The solute Bi on the (110) surface of Mo [Im-3m] (unreconstructed, with the step along [1-11], on the vicinal (5 4 -1) surface with terraces 11.5 Å wide, one Bi per 8.1 Å of step) was studied in PBEsol (remark: the same calculation in r2SCAN+rVV10 missed its lab check), where its energy gain on moving from the preferred terrace site to the preferred step site (positive if more stable at the step) equals 0.57 eV, its ΔE$_{step}$ per unit step length (Bi, terrace → step) equals -71 meV/Å, its log10 enrichment factor of the preferred step site over the preferred terrace site from dilute-limit Boltzmann statistics at 25 °C equals 9.7, its log10 enrichment factor of the preferred step site over the preferred terrace site from dilute-limit Boltzmann statistics at 200 °C equals 6.1 and its log10 enrichment factor of the preferred step site over the preferred terrace site from dilute-limit Boltzmann statistics at 400 °C equals 4.3.
Within PBEsol, the solute Pt on the (100) surface of Cu [Fm$\bar{3}$m, #225] (non-reconstructed (9 $\bar{1}$ 1) slab, steps ∥ [011], 11.4 Å terraces, 7.6 Å of step per Pt atom) (remark: the same calculation in r2SCAN+rVV10 missed its lab check) is found to have an energy gain on moving from the preferred terrace site to the preferred step site (positive if more stable at the step) of 0.26 eV, a ΔE$_{step}$ per unit step length (Pt, terrace → step) of -34 meV/Å, a log10 enrichment factor of the preferred step site over the preferred terrace site from dilute-limit Boltzmann statistics at 25 °C of 4.4, a log10 enrichment factor of the preferred step site over the preferred terrace site from dilute-limit Boltzmann statistics at 200 °C of 2.8 and a log10 enrichment factor of the preferred step site over the preferred terrace site from dilute-limit Boltzmann statistics at 400 °C of 2.0.
Within r2SCAN+rVV10 on rescaled PBEsol geometries, the solute Cu on the (111) surface of Rh [Fm-3m] (unreconstructed, with the B step (close-packed, with a triangular microfacet), on the vicinal (332) surface with terraces 12.3 Å wide, one Cu per 8.0 Å of step) (remark: this method missed its lab check; run without spin, though the metal is nearly magnetic) is found to have an energy gain on moving from the preferred terrace site to the preferred step site (positive if more stable at the step) of 0.23 eV, a ΔE$_{step}$ per unit step length (Cu, terrace → step) of -29 meV/Å, a log10 enrichment factor of the preferred step site over the preferred terrace site from dilute-limit Boltzmann statistics at 25 °C of 3.9, a log10 enrichment factor of the preferred step site over the preferred terrace site from dilute-limit Boltzmann statistics at 200 °C of 2.5 and a log10 enrichment factor of the preferred step site over the preferred terrace site from dilute-limit Boltzmann statistics at 400 °C of 1.7.